Calculated properties

gaseous OsF4, name: osmium tetrafluoride
functional: B2GP-PLYP-D3(BJ)//ωB97X-D3(BJ)
remark: a ground state's spin is unsure
electronic energy of the triplet state with respect to the quintet state: 0.06 eV

nitrogen substituting for oxygen in amorphous indium zinc oxide with In:Zn = 1:2, oxygen position formerly bound to zinc at 1.92, 1.99 and 2.06 Å and indium at 2.28 Å, Fermi level at the bottom of the conduction band, relative to half a molecule each of N2 and O2
functional: HSE06 (relaxed in HSE06)
remark: a learned potential made the glass; not checked against measurements, and a related check on crystals missed; one site in one model
E_f (q = +1): 4.37 eV
E_f (q = 0): 4.34 eV
E_f (q = -1): 3.93 eV

Ru(cymene)(chd) adsorbed on Ru(0001) precovered with 5.0 H per nm², 1.59 nm² cell, chd: 1,3-cyclohexadiene, cymene: p-cymene
functional: rev-vdW-DF2
remark: the search may have missed a lower arrangement of the layer
d(C_ads–Ru_surf), shortest: 2.27 Å
d(H_ads–Ru_surf), shortest: 1.93 Å
maximum Ru-C bond length within the adsorbate: 2.33 Å
length of the longest C-C bond within the adsorbed species: 1.54 Å
C–H bond distance in the adsorbate: 1.15 Å

GaEt3 adsorbed on bare Ir(111), coverage 0.98 per nm², reacted: split into GaC2H5 (on Ir) and 2 × C2H5 (on Ir), 2 Ga-C bonds opened
functional: r2SCAN+rVV10
ΔE_c,nl on adsorption (nonlocal dispersion term): -0.93 eV

the aqueous equilibrium [Sn(H2O)5]²⁺ + C2H3N3 ⇌ [Sn(C2H3N3)(H2O)3]²⁺ + 2 H2O, ligand, in any protonation state: 1,2,4-triazole
functional: r2SCAN-D4/SMD//B3LYP-D4 with no outer waters
remark: the same calculation in ωB97M-V/SMD missed its lab check; the method's mean absolute error on like measurements is 8.8 log units
log K for binding at 25 °C: 0.5

c-In2O3, Si substitutional on In paired with an O self-interstitial, charge 0, spin 1/2, on the In site with 6 O at a mean 2.19 Å, about C1 symmetry, nucleus: Si with 4 O at 1.62 to 1.68 Å, part of the defect, 3.49 Å from the atom with the most spin
functional: hybrid DFT (HSE06)
remark: this charge is never the stable one
local spin population from Voronoi analysis: 0.007 electrons
PAW-sphere s spin population of the atom: 0.001 electrons
net p-electron spin within the atom's projector augmented-wave sphere: 0.005 electrons
N_d↑ − N_d↓ in the atom's PAW sphere: 0.005 electrons

amorphous In-Zn oxide (In:Zn = 1:1), O atom (neighbours In at 2.06 Å (which has 5 O), In at 2.14 Å (5 O), In at 2.19 Å (6 O); 3.16 Å from the defect) at an O vacancy (charge 0; the missing O was bonded to 3 In and 1 Zn; nearest metals In at 2.0 Å, In at 2.4 Å, Zn at 2.6 Å, In at 2.8 Å and Zn at 3.4 Å), 1 eV broadening, energy scale calibrated to ZnO's measured peak
functional: r2SCAN with a full core hole
remark: not checked against measurements; a learned potential made the glass
oxygen K-edge photoabsorption cross section at peak 1 of 2: 0.91 Mb
O K-edge XAS peak cross-section (peak 2 of 2): 0.78 Mb

melt-quenched amorphous InGaZnO4 (quench rate 270 K/ps), O atom (bonded to 2 In and 2 Ga at 1.85 to 2.31 Å), pristine, quenched model 5
functional: DFT (r2SCAN)
remark: such values missed their lab check; a learned potential made the glass
¹⁷O QCC (C_Q): 2.67 MHz
EFG asymmetry parameter η: 0.60

Mo substitution for Si at the Σ11 (113)[1-10] symmetric tilt GB in fluorite CoSi2, areal solute density 1/0.94 nm⁻²
functional: DFT (PBEsol)
remark: not checked against measurements; the fracture surfaces are metastable
effect of solute on work of separation, per solute atom, Rice-Wang (positive = cohesion-enhancing, negative = embrittling), ground-state solute site on either fracture surface: -0.62 eV

Pca2₁ HfO2 with 6.25% La on cation sites and 3.12% F on anion sites, at zero stress, one Hf30La2O62F2 SQS realization, spatially uniform switching, roles of polar and spacer layers exchanged
functional: r2SCAN+rVV10
anion switching displacement relative to the cations (mean): 0.549 Å
effective charge of an anion over its travel: -1.90 e

oxygen vacancy in a TiN(001)/m-ZrO2(010)/TiN(001) electrode stack, 2.0 Å from the outermost atomic plane of the electrode at interface 1, coordinated by 1 Ti and 2 Zr, 9.2×10¹³ cm⁻²
functional: DFT (PBEsol)
remark: one site in one model
Bader electrons gained by the electrode from the defect: 0.40

(101) surface of α-cristobalite SiO2 with a single-silanol density of 4.9 nm⁻², etch step (*O)3SiF + CHF3(g) → (*O)2SiF2 + *OCHF2 (CHF3 breaking the Si-O back bond), cell area 1.63 nm²
functional: transition-state theory on HSE06-D3(BJ)//r2SCAN+rVV10 with a ωB97M-V cluster correction
remark: r2SCAN+rVV10 missed its lab check on barriers
log₁₀ of the barrier-crossing rate (s⁻¹ per free site) from the gas phase at 25 °C and 1 Torr: -44.3
log₁₀ of the barrier-crossing rate (s⁻¹ per free site) from the gas phase at 250 °C and 1 Torr: -24.6
log₁₀ of the barrier-crossing rate (s⁻¹ per free site) from the gas phase at 600 °C and 1 Torr: -13.8
common logarithm of the rate coefficient in s⁻¹ for crossing the barrier from the adsorbed state at 25 °C: -38.1
common logarithm of the rate coefficient in s⁻¹ for crossing the barrier from the adsorbed state at 250 °C: -16.6
common logarithm of the rate coefficient in s⁻¹ for crossing the barrier from the adsorbed state at 600 °C: -5.1

free-standing (011) slab of polar orthorhombic (Pca21) HfO2 with 8 cation layers, spontaneous polarization along c, positive termination takes up 1 OH⁻ and negative termination 1 H⁺, both per 37 Å²
functional: r2SCAN+rVV10
remark: not checked against measurements
ECoN in cation layer 1 (numbered from the positive face of the polarization): 5.6
ECoN in cation layer 2 (numbered from the positive face of the polarization): 6.5
ECoN in cation layer 3 (numbered from the positive face of the polarization): 6.8
ECoN in cation layer 4 (numbered from the positive face of the polarization): 6.7
ECoN in cation layer 5 (numbered from the positive face of the polarization): 6.8
ECoN in cation layer 6 (numbered from the positive face of the polarization): 6.7

interstitial metal atom, Mo, in a-SiN:H with hydrogen concentration of 20 at.%, charge state q = +1, electron chemical potential at midgap, average over the cells' most stable sites
functional: HSE06 on r2SCAN geometries
remark: not checked against measurements; the glass is a bond-switching model
solution energy with a gas-phase Mo atom as reference: -2.61 eV

bare, unpassivated (-111) surface of the monoclinic polymorph of ZrO2, Cl atom (in Cl3Hf; bonded to Hf) of the adsorbed product of the step HfCl4 → HfCl3* + Cl*, adsorbed at an areal density of 0.75/nm²
functional: r2SCAN ΔSCF on r2SCAN+rVV10 geometries
remark: its lab check passed, but had no case like this; the product may have lower forms
Cl 2p3/2 binding energy (referenced to the vacuum level of the adsorbate-free surface, calibrated to one measured line): 204.40 eV

Si–N bond cleavage by aqueous HF2⁻ in the silicon nitride cluster model SiH(OH)2-NHSiH3, 3 extra explicit H2O, [etchant] = 1 M, associative alternative to the lowest pathway found
functional: ωB97M-V/C-PCM//B3LYP-D4
remark: this method missed its lab check; ωB97M-V's Si-N barriers are far below those from measured etch rates
Δ‡G at 25 °C (greatest increase from the reactants or any preceding local minimum): 70.7 kJ/mol

Si(100)-(2×1):H with one H per dimer atom, reaction Si-H* + Ru(C6H6)(chd) → Si-Ru(chd)(C6H6·H)* (Ru(C6H6)(chd) = (benzene)(1,3-cyclohexadiene)ruthenium), cell footprint 1.18 nm², gas pressure set to 10 Pa
functional: transition-state theory on rev-vdW-DF2//r2SCAN+rVV10
remark: this method missed its lab check on sticking probabilities; a higher saddle may lie on the way; a lower path may exist; an unconfirmed saddle
E_a(from adsorbed state, 250 °C) in the Arrhenius rate law: 0.85 eV
log10 of the surface reaction rate constant relative to the adsorbed state, k in s⁻¹, T = 250 °C: 4.5
decadic logarithm of the reverse reaction rate constant, k in s⁻¹, at 250 °C: 6.8
log10 of the forward rate per site in s⁻¹ at 250 °C, ignoring the reverse reaction: -4.3

rutile TiO2 with 2 Y for Ti and 1 O vacancy in 8 formula units, lowest arrangement found, (110) film clamped to the lattice of RuO2, space group Cm, the ideal rutile cell's axes a ≤ b, single domain at 0 K and fixed strain
functional: DFT (LDA)
remark: the same calculation in r2SCAN+rVV10 missed its lab check; the rutile cell is partly reconstructed; for one orientation of the dopants; the cell is polar, so this may be a frozen ferroelectric's response; undoped rutile TiO2 comes out much too soft
effective dielectric constant perpendicular to the film plane over a ±1 MV/cm field range: 14.5
change in out-of-plane polarization from 0 to 1 MV/cm: 1.20 μC/cm²
energy stored per unit volume at a through-thickness field of 1 MV/cm: 0.60 J/cm³

amorphous 1:2:1 indium-gallium-zinc oxide, O atom (neighbours Ga at 1.83 Å (which has 4 O), Zn at 1.95 Å (4 O), In at 2.21 Å (6 O), Zn at 2.26 Å (4 O); 2.95 Å from the defect) at an O vacancy (charge 0; the missing O was bonded to 1 In, 1 Ga and 1 Zn; nearest metals Ga at 1.6 Å, Zn at 1.8 Å, In at 2.0 Å, Zn at 3.4 Å and Ga at 3.5 Å), convolved with a 1 eV broadening function, energies calibrated on the observed peak of ZnO
functional: r2SCAN with half a core hole
remark: such values missed their lab check; a learned potential made the glass
O K-edge onset energy (σ = 0.25 Mb): 532.02 eV
centroid energy of the O K-edge absorption spectrum between 528 and 548 eV: 538.97 eV
O K-edge XANES peak energy (peak 1 of 3): 534.9 eV
energy of the 2nd of 3 peaks in the O K-edge XANES: 539.4 eV
O K-edge absorption peak energy (3rd of 3 peaks): 545.2 eV

saddle point for the gas-phase NiCl2 + SiH4 → Ni(SiH3)Cl + HCl silylation reaction, via the spin-triplet route
functional: ωB97X-D3(BJ)
Ni···Cl separation in the bond undergoing cleavage: 2.37 Å
Mayer bond order of the scissile nickel–chlorine bond: 0.51
H···Si separation in the bond undergoing cleavage: 2.14 Å
Mayer bond order of the scissile hydrogen–silicon bond: 0.17
distance between the Ni and Si atoms of the bond being made: 2.39 Å
Mayer bond order of the developing nickel–silicon bond: 0.76

hexagonal La2O3 (P-3m1), N on O's site next to interstitial H, in its lowest form at each charge
functional: DFT (r2SCAN)
remark: the pair may not be bound; not checked against measurements
min eig(P_ij), elastic dipole tensor, q = -2, E_F − E_VBM = 0 (positive for expansion): 2.7 eV
middle principal elastic dipole moment at charge -2, Fermi level at VBM (sign convention: positive expands the crystal): 9.6 eV
highest elastic dipole principal value for the defect with charge -2, Fermi level at the top of the valence band (expansion positive): 9.6 eV

anatase TiO2 co-doped with 1 Lu on Ti and 1 F on O sites per 8 formula units, lowest arrangement found, stress-free, space group Cmm2, the ideal anatase cell's axes a ≤ b
functional: PBEsol on r2SCAN+rVV10 geometries
remark: not checked against measurements
average a-axis dynamical effective charge of oxygen: -2.85 e
average Z*_bb(O): -3.23 e
mean Z*_cc(O): -2.80 e
average a-axis dynamical effective charge of fluorine: -3.47 e
average Z*_bb(F): -0.85 e
mean Z*_cc(F): -0.94 e

a free-standing (001) film of 7 cation layers cut from α-PbO2-type (Pbcn) TiO2, indexed on a 4.5 × 5.5 × 4.9 Å cell, bare
functional: LDA on r2SCAN+rVV10 geometries
remark: not checked against measurements; these methods wrongly put other TiO2 phases below rutile
total energy referenced to the bulk rutile structure (space group P42/mnm): 294.1 meV per cation
energy of the bulk counterpart above bulk rutile (P42/mnm): -28.2 meV per cation

clean Si(001)-2×1, reaction SiH2Cl2(g) → SiHCl2* + H* (dissociative adsorption; SiHCl2 goes to the Ge atom and H to the Si atom) at neighbouring atoms of two dimers in one row (bare Si and bare Ge), 2.36 nm² cell
functional: rev-vdW-DF2//r2SCAN+rVV10
remark: not checked against measurements; the path was followed in a higher electronic state
reaction energy relative to the separated reactants: -1.53 eV